Calculated properties

When the (V_O–H_i) defect complex in zircon-type HfSiO4 (charge -2, C1 symmetry, local vibrational mode: the only one) is calculated with r2SCAN, the share of the mode's kinetic energy (on the defect's H) is 0.99 and the angle of the motion from the c axis (for the defect's H) is 75 degrees.
When the Cr_i defect in zinc-blende GeSi (ordered model, charge +1, 5 unpaired electrons) is calculated with HSE06, the on-site force constant of Cr (in any direction) is 5.3 eV/Å².
We ran ωB97M-V/SMD//B3LYP-D4 on the oxidation of the Si-Si bond in the silicon cluster model SiH(SiH3)(OH)-SiH3 by H2SO5 in aqueous solution (3 further explicit waters, etchant at 1 mol/L, its parts already together, multistep oxidation) (remark: this method missed its lab check; the change with temperature is unreliable; probably too high, as this functional overestimates saddles with a long O-O bond) and found that its Gibbs energy barrier at 80 °C (largest rise from the reactants or any minimum reached first) is 101.3 kJ/mol, its log10 of the Eyring rate per bond in s⁻¹ (80 °C, 1 mol/L of preassociated etchant) is -2.1, its Gibbs energy barrier at 130 °C (largest rise from the reactants or any minimum reached first) is 109.7 kJ/mol and its log10 of the Eyring rate per bond in s⁻¹ (130 °C, 1 mol/L of preassociated etchant) is -1.3.
We ran r2SCAN+rVV10//rev-vdW-DF2 on the reaction HCOOH* → HCO* + OH* on Mo(321) precovered with 6.3 Br per nm² (1.11 nm² cell) (remark: the same calculation in rev-vdW-DF2 missed its lab check on clean surfaces' barriers; any barrier to entering the layer is left out) and found that its energy of the transition state relative to the gas-phase reactant is -0.99 eV.
When the reduction of neutral [WOF(OH)2(H2O)2] to the monoanion [WF(OH)4(H2O)]⁻ in water is calculated with r2SCAN-D4/SMD//B3LYP-D4 with 12 explicit outer waters (remark: the method's mean absolute error on like measurements is 0.30 V), the standard reduction potential vs SHE is -1.41 V.
When As on N's site next to P on N's site in wurtzite GaN in P63mc (charge +1, spin 1/2, about C1 symmetry, nucleus: Ga with 3 N at 1.92 to 1.93 Å and 1 As at 2.29 Å, 2.29 Å from the atom with the most spin, the higher in isotropic coupling's size of 2 such) is calculated with HSE06, the quadrupole coupling eQVzz/h of ⁶⁹Ga is 13.9 MHz, the field-gradient asymmetry η is 0.16, the net spin on the atom (in its Voronoi cell) is 0.001 electrons, the net s spin on the atom (in its PAW sphere) is -0.002 electrons, the net p spin on the atom (in its PAW sphere) is -0.004 electrons and the net d spin on the atom (in its PAW sphere) is 0.003 electrons.
When an O atom (bonded to 3 In and 1 Zn; 2.88 Å from the defect) at an O vacancy holding two H (charge +2; as one H on metal and a hydroxyl; the missing O was bonded to 4 In; nearest metals In at 2.1 Å, In at 2.3 Å, In at 2.3 Å, In at 2.6 Å and Ga at 3.5 Å) in amorphous InGaZnO_x (In/Ga/Zn molar ratio 3/1/2) is calculated with r2SCAN (remark: not checked against measurements; a learned potential made the glass; without the cell's charged background, about 0.2 eV higher per unit of positive charge; with the core hole its sign may differ), the initial-state O 1s binding-energy shift (relative to its element's mean in the defect-free film) is 0.09 eV and the initial-state O 1s binding-energy shift (relative to the same atom without the defect) is 0.19 eV.
We ran optB88-vdW//rev-vdW-DF2 on Co(CO)2* → Co(CO)* + CO* over CoAl(110) terminated by Al and Co, AlCl precoverage 5.5 nm⁻² (0.91 nm² cell) (remark: the same calculation in rev-vdW-DF2 missed its lab check on clean surfaces' barriers; the layer rearranges into a higher form than its reference, and a lower one may exist; no saddle, as the path falls straight to the products) and found that its energy of the proposed path's top above the adsorbed reactant is 0.02 eV.